DFT results

Q: What does r²SCAN give for the (001) surface of Zr3NbMoMnGe3 (Immm)?
A: The workfunction is 3.26 eV.

Q: What does r²SCAN give for the (001) surface plane of monoclinic TiB4 (C2/m)?
A: The workfunction is 4.91 eV.

Task: estimate the optB86b-vdW result for the (001) surface plane of tetragonal HfTiTe (P4/nmm).
Answer: workfunction 4.06 eV

Q: What does PBEsol give for the (100) surface plane of tetragonal Al3GeP2 (I-4m2)?
A: The workfunction is 4.67 eV.

Task: estimate the r²SCAN result for the (112) surface plane of orthorhombic La2Pt (Pnma).
Answer: workfunction 2.98 eV

Task: estimate the r²SCAN+rVV10 result for the (131) surface plane of monoclinic La3GeTe2 (C2/m).
Answer: workfunction 3.04 eV

Q: What does r²SCAN give for the (110) surface plane of tetragonal manganese disilicide (I4/mmm)?
A: The workfunction is 4.20 eV.

Q: What does r²SCAN give for the (001) surface plane of tetragonal Pd5SnTe2 (I4/mmm)?
A: The workfunction is 4.69 eV.